First-principles data

- Ba4As (Cm, monoclinic): r2SCAN+rVV10 bulk modulus B 15 GPa
- O3-sodium titanium disulfide (R-3m, rhombohedral): r²SCAN bulk modulus B 64 GPa